Simulation summary

Calculations on the band of the antisymmetric C-H stretch of CH3 bonded to C (one mode per cell) at the reacting site after the step Hf-O-H* + ZnEt2 → Hf-O-ZnEt* + C2H6 (earlier: HfCl4 binds at O-H and loses Cl as HCl, then H2O replaces the grafted group's Cl with OH, releasing HCl (three times)) on α-cristobalite SiO2(101) with a single-silanol density of 4.9 nm⁻² (1.6 nm² cell) with r²SCAN+rVV10 (remark: such values missed their lab check in r2SCAN+rVV10; the product may have lower forms) yield a harmonic wavenumber of 3087 cm-1, an anharmonic wavenumber (Morse estimate) of 2953 cm-1 and a harmonic wavenumber with D in place of H of 2285 cm-1.